Computed values

r2SCAN meta-GGA predicts that orthorhombic SnSr2O4 (Pbam, no. 55) (temperature: 300) has a lattice thermal conductivity in its best direction at 300 K by the Boltzmann equation in r2SCAN of 11.93 W/(m K), a mean lattice thermal conductivity with one isotope of each element at 300 K by the Boltzmann equation in r2SCAN of 9.08 W/(m K), a share of the heat-carrying phonons' scattering that is by four-phonon collisions at 300 K by the Boltzmann equation in r2SCAN of 4.7 %, a free path beyond which half of the heat is carried at 300 K by the Boltzmann equation in r2SCAN of 55.6 nm, a lattice thermal conductivity along a at 300 K by the Boltzmann equation in r2SCAN of 6.86 W/(m K) and a lattice thermal conductivity along b at 300 K by the Boltzmann equation in r2SCAN of 8.28 W/(m K).
r2SCAN meta-GGA gives monoclinic YScO4 (P21/m, no. 11) a lattice thermal conductivity in its best direction at 300 K by the Boltzmann equation in r2SCAN of 13.34 W/(m K).
r²SCAN+rVV10 predicts that tetragonal Zn4MgTe5 (I-4m2, no. 119) has a lattice thermal conductivity in its best direction at 300 K by the Boltzmann equation in r2SCAN of 13.62 W/(m K).
r2SCAN meta-GGA predicts that orthorhombic ZnYCsTe3 (Cmcm, no. 63) has a lattice thermal conductivity in its best direction at 300 K by the Boltzmann equation in r2SCAN of 1.54 W/(m K).
r2SCAN meta-GGA gives tetragonal BeSiSb2 (I-42d, no. 122) a lattice thermal conductivity in its best direction at 300 K by the Boltzmann equation in r2SCAN of 82.36 W/(m K).
r2SCAN meta-GGA gives orthorhombic CdMg2Se3 (Cmc21, no. 36) (temperature: 300) a lattice thermal conductivity in its best direction at 300 K by the Boltzmann equation in r2SCAN of 6.68 W/(m K), a mean lattice thermal conductivity with one isotope of each element at 300 K by the Boltzmann equation in r2SCAN of 6.09 W/(m K), a share of the heat-carrying phonons' scattering that is by four-phonon collisions at 300 K by the Boltzmann equation in r2SCAN of 14.7 %, a free path beyond which half of the heat is carried at 300 K by the Boltzmann equation in r2SCAN of 128.2 nm, a lattice thermal conductivity along a at 300 K by the Boltzmann equation in r2SCAN of 5.24 W/(m K) and a lattice thermal conductivity along b at 300 K by the Boltzmann equation in r2SCAN of 5.76 W/(m K).
r2SCAN meta-GGA gives tetragonal AlInCu2S4 (I-42m, no. 121) a lattice thermal conductivity in its best direction at 300 K by the Boltzmann equation in r2SCAN of 7.15 W/(m K).
r2SCAN meta-GGA predicts that orthorhombic BeGeN2 (Pna21, no. 33) has a lattice thermal conductivity in its best direction at 300 K by the Boltzmann equation in r2SCAN of 68.83 W/(m K).
r2SCAN meta-GGA gives rhombohedral Nd3PbO6 (R-3, no. 148) a lattice thermal conductivity in its best direction at 300 K by the Boltzmann equation in r2SCAN of 4.33 W/(m K).
r2SCAN meta-GGA predicts that orthorhombic MoRbSbO6 (Ima2, no. 46) has a lattice thermal conductivity in its best direction at 300 K by the Boltzmann equation in r2SCAN of 2.37 W/(m K).
r2SCAN meta-GGA gives orthorhombic Hf2Cd3O7 (Cmc21, no. 36) a lattice thermal conductivity in its best direction at 300 K by the Boltzmann equation in r2SCAN of 2.92 W/(m K).
r2SCAN meta-GGA predicts that tetragonal AgDyTe2 (P-421m, no. 113) has a lattice thermal conductivity in its best direction at 300 K by the Boltzmann equation in r2SCAN of 1.02 W/(m K).